First-principles data

We ran r²SCAN+rVV10 shifted to the HSE06 gap on Sr2SbI (R-3m) and found that its static index of refraction (electronic only) is 2.44, its high-frequency dielectric constant is 5.94, its index of refraction at 589 nm is 2.97, its long-wavelength birefringence is 0.033, its Δn at 589 nm is 0.263 and its direct optical absorption onset E_onset at 1 μm⁻¹ is 2.02 eV.
When HgInSI (P3m1) is calculated with r²SCAN+rVV10 shifted to the HSE06 gap, the static index of refraction (electronic only) is 2.61, the high-frequency dielectric constant is 6.83, the index of refraction at 589 nm is 2.86, the long-wavelength birefringence is 0.299, the Δn at 589 nm is 0.448 and the direct optical absorption onset E_onset at 1 μm⁻¹ is 1.60 eV.
We ran r²SCAN+rVV10 shifted to the HSE06 gap on La2(C4O4)(SO4)2·4H2O (P2_1/c) and found that its static index of refraction (electronic only) is 1.72, its high-frequency dielectric constant is 2.97, its index of refraction at 589 nm is 1.76, its long-wavelength birefringence is 0.105, its Δn at 589 nm is 0.119 and its Abbe coefficient is 31.
When RbAuCl4 (C2/c) is calculated with r²SCAN+rVV10 shifted to the HSE06 gap, the static index of refraction (electronic only) is 1.93, the high-frequency dielectric constant is 3.73, the index of refraction at 589 nm is 2.02, the long-wavelength birefringence is 0.169, the Δn at 589 nm is 0.198 and the Abbe coefficient is 11. As measured, it has a refractive index of 1.902 (at 589 nm, greatest principal value).
When CuGaI2Br2 (C2) is calculated with r²SCAN+rVV10 shifted to the HSE06 gap, the static index of refraction (electronic only) is 2.06, the high-frequency dielectric constant is 4.24, the index of refraction at 589 nm is 2.15, the long-wavelength birefringence is 0.060, the Δn at 589 nm is 0.080 and the Abbe coefficient is 15.
When FrNaAg2Po2 (P-3m1) is calculated with r²SCAN+rVV10 shifted to the HSE06 gap, the static index of refraction (electronic only) is 3.11, the high-frequency dielectric constant is 9.64, the index of refraction at 589 nm is 2.92, the long-wavelength birefringence is 0.496, the Δn at 589 nm is 0.001 and the direct optical absorption onset E_onset at 1 μm⁻¹ is 0.50 eV.
When BiAuO2 (R-3m) is calculated with r²SCAN shifted to the HSE06 gap + spin-orbit coupling, the static index of refraction (electronic only) is 2.51, the high-frequency dielectric constant is 6.31, the index of refraction at 589 nm is 2.72, the long-wavelength birefringence is 0.176, the Δn at 589 nm is 0.278 and the direct optical absorption onset E_onset at 1 μm⁻¹ is 2.60 eV.
When LaAtBr2 (P2_1/m) is calculated with r²SCAN+rVV10 shifted to the HSE06 gap, the static index of refraction (electronic only) is 2.20, the high-frequency dielectric constant is 4.85, the index of refraction at 589 nm is 2.30, the long-wavelength birefringence is 0.086, the Δn at 589 nm is 0.109 and the Abbe coefficient is 17.
When Y2PdTe3 (Pnma) is calculated with r²SCAN+rVV10 shifted to the HSE06 gap, the static index of refraction (electronic only) is 3.74, the high-frequency dielectric constant is 14.0, the index of refraction at 589 nm is 4.10, the long-wavelength birefringence is 0.279, the Δn at 589 nm is 0.578 and the direct optical absorption onset E_onset at 1 μm⁻¹ is 0.88 eV.
We ran r²SCAN+U shifted to the HSE06 gap on SrUVO6 (P312) and found that its static index of refraction (electronic only) is 2.10, its high-frequency dielectric constant is 4.41, its index of refraction at 589 nm is 2.19, its long-wavelength birefringence is 0.266, its Δn at 589 nm is 0.325 and its direct optical absorption onset E_onset at 1 μm⁻¹ is 2.70 eV.
When Sc2Ti4O9 (Cc) is calculated with r²SCAN+U shifted to the HSE06 gap, the static index of refraction (electronic only) is 2.26, the high-frequency dielectric constant is 5.10, the index of refraction at 589 nm is 2.54, the long-wavelength birefringence is 0.080, the Δn at 589 nm is 0.217 and the direct optical absorption onset E_onset at 1 μm⁻¹ is 2.20 eV.
We ran r²SCAN shifted to the HSE06 gap on TmSbO4 (P2_1/c) and found that its static index of refraction (electronic only) is 1.93, its high-frequency dielectric constant is 3.74, its index of refraction at 589 nm is 1.97, its long-wavelength birefringence is 0.044, its Δn at 589 nm is 0.045 and its Abbe coefficient is 42.
We ran r²SCAN+U+rVV10 shifted to the HSE06 gap on Tl3Co2F7 (C2) and found that its static index of refraction (electronic only) is 1.88, its high-frequency dielectric constant is 3.55, its index of refraction at 589 nm is 1.93, its long-wavelength birefringence is 0.048, its Δn at 589 nm is 0.056 and its Abbe coefficient is 28.
We ran r²SCAN+rVV10 shifted to the HSE06 gap on KNaMgCl4 (P21/m) and found that its static index of refraction (electronic only) is 1.58, its high-frequency dielectric constant is 2.49, its index of refraction at 589 nm is 1.60, its long-wavelength birefringence is 0.008, its Δn at 589 nm is 0.008 and its Abbe coefficient is 50.
We ran r²SCAN+rVV10 shifted to the HSE06 gap on C12H12CuN10O6 (P-1) and found that its static index of refraction (electronic only) is 1.74, its high-frequency dielectric constant is 3.03, its index of refraction at 589 nm is 1.77, its long-wavelength birefringence is 0.160, its Δn at 589 nm is 0.167 and its Abbe coefficient is 34.
When BaRuSbO6 (P312) is calculated with r²SCAN shifted to the HSE06 gap, the static index of refraction (electronic only) is 2.08, the high-frequency dielectric constant is 4.31, the index of refraction at 589 nm is 2.19, the long-wavelength birefringence is 0.159, the Δn at 589 nm is 0.231 and the direct optical absorption onset E_onset at 1 μm⁻¹ is 2.62 eV.
When LiAgHfSe3 (P21/m) is calculated with r²SCAN shifted to the HSE06 gap, the static index of refraction (electronic only) is 2.78, the high-frequency dielectric constant is 7.74, the index of refraction at 589 nm is 3.44, the long-wavelength birefringence is 0.261, the Δn at 589 nm is 0.959 and the direct optical absorption onset E_onset at 1 μm⁻¹ is 2.05 eV.
We ran r²SCAN+rVV10 shifted to the HSE06 gap on 6H-CdI2 (P-3m1) and found that its static index of refraction (electronic only) is 2.23, its high-frequency dielectric constant is 4.97, its index of refraction at 589 nm is 2.34, its long-wavelength birefringence is 0.030, its Δn at 589 nm is 0.032 and its Abbe coefficient is 16. In the lab, CdI2 (phase not stated) shows a refractive index of 2.7 (at 600 nm), an electronic permittivity of 4.6 (in the basal plane, infrared reflectivity) and a size of the birefringence of 0.3 (single crystal, at 400 nm, approximate, uniaxial negative, near absorption threshold).
When Cs2GeCl4 (I4/mmm) is calculated with r²SCAN+rVV10 shifted to the HSE06 gap, the static index of refraction (electronic only) is 1.99, the high-frequency dielectric constant is 3.98, the index of refraction at 589 nm is 2.43, the long-wavelength birefringence is 0.209, the Δn at 589 nm is 0.744 and the direct optical absorption onset E_onset at 1 μm⁻¹ is 2.13 eV.
When Ba6AsP2Cl3 (C2/m) is calculated with r²SCAN+rVV10 shifted to the HSE06 gap, the static index of refraction (electronic only) is 2.33, the high-frequency dielectric constant is 5.45, the index of refraction at 589 nm is 2.68, the long-wavelength birefringence is 0.016, the Δn at 589 nm is 0.008 and the direct optical absorption onset E_onset at 1 μm⁻¹ is 1.81 eV.
We ran r²SCAN+rVV10 shifted to the HSE06 gap on CdAtBr (P2_1/m) and found that its static index of refraction (electronic only) is 2.25, its high-frequency dielectric constant is 5.04, its index of refraction at 589 nm is 2.39, its long-wavelength birefringence is 0.052, its Δn at 589 nm is 0.104 and its direct optical absorption onset E_onset at 1 μm⁻¹ is 2.63 eV.
When BaYIO6 (P312) is calculated with r²SCAN shifted to the HSE06 gap, the static index of refraction (electronic only) is 1.77, the high-frequency dielectric constant is 3.13, the index of refraction at 589 nm is 1.79, the long-wavelength birefringence is 0.052, the Δn at 589 nm is 0.055 and the Abbe coefficient is 43.
When NH4CsI2 (I4_1/amd) is calculated with r²SCAN+rVV10 shifted to the HSE06 gap, the static index of refraction (electronic only) is 1.71, the high-frequency dielectric constant is 2.93, the index of refraction at 589 nm is 1.75, the long-wavelength birefringence is 0.013, the Δn at 589 nm is 0.013 and the Abbe coefficient is 26.
When TiNbO4 (P2_1/c) is calculated with r²SCAN+U shifted to the HSE06 gap, the static index of refraction (electronic only) is 2.50, the high-frequency dielectric constant is 6.26, the index of refraction at 589 nm is 3.11, the long-wavelength birefringence is 0.298, the Δn at 589 nm is 1.016 and the direct optical absorption onset E_onset at 1 μm⁻¹ is 1.32 eV.
We ran r²SCAN+U shifted to the HSE06 gap on K2Co3O6 (C2) and found that its static index of refraction (electronic only) is 2.27, its high-frequency dielectric constant is 5.13, its index of refraction at 589 nm is 2.44, its long-wavelength birefringence is 0.363, its Δn at 589 nm is 0.478 and its Abbe coefficient is 7.4.
When Sr2HgSbAs (Cmc2_1) is calculated with r²SCAN+rVV10 shifted to the HSE06 gap, the static index of refraction (electronic only) is 3.55, the high-frequency dielectric constant is 12.6, the index of refraction at 589 nm is 3.93, the long-wavelength birefringence is 0.485, the Δn at 589 nm is 0.699 and the direct optical absorption onset E_onset at 1 μm⁻¹ is 0.54 eV.
When Ba2CoTaO6 (Immm) is calculated with r²SCAN+U shifted to the HSE06 gap, the static index of refraction (electronic only) is 2.28, the high-frequency dielectric constant is 5.22, the index of refraction at 589 nm is 2.48, the long-wavelength birefringence is 0.053, the Δn at 589 nm is 0.062 and the direct optical absorption onset E_onset at 1 μm⁻¹ is 2.48 eV.
When BiMg30CoO32 (P4/mmm) is calculated with r²SCAN+U shifted to the HSE06 gap, the static index of refraction (electronic only) is 1.79, the high-frequency dielectric constant is 3.20, the index of refraction at 589 nm is 1.82, the long-wavelength birefringence is 0.002, the Δn at 589 nm is 0.003 and the direct optical absorption onset E_onset at 1 μm⁻¹ is 3.88 eV.
When La2CoCrO6 (R-3) is calculated with r²SCAN+U shifted to the HSE06 gap, the static index of refraction (electronic only) is 2.29, the high-frequency dielectric constant is 5.23, the index of refraction at 589 nm is 2.38, the long-wavelength birefringence is 0.043, the Δn at 589 nm is 0.048 and the Abbe coefficient is 17.
When La3O3(PO4) (C2/m) is calculated with r²SCAN shifted to the HSE06 gap, the static index of refraction (electronic only) is 1.83, the high-frequency dielectric constant is 3.36, the index of refraction at 589 nm is 1.86, the long-wavelength birefringence is 0.038, the Δn at 589 nm is 0.040 and the Abbe coefficient is 48.
When XeF2 (I4/mmm) is calculated with r²SCAN+rVV10 shifted to the HSE06 gap, the static index of refraction (electronic only) is 1.72, the high-frequency dielectric constant is 2.96, the index of refraction at 589 nm is 1.75, the long-wavelength birefringence is 0.600, the Δn at 589 nm is 0.650 and the Abbe coefficient is 33.
We ran r²SCAN+U shifted to the HSE06 gap on Sr3CoTaO7 (Fmm2) and found that its static index of refraction (electronic only) is 2.07, its high-frequency dielectric constant is 4.28, its index of refraction at 589 nm is 2.16, its long-wavelength birefringence is 0.066, its Δn at 589 nm is 0.141 and its direct optical absorption onset E_onset at 1 μm⁻¹ is 2.54 eV.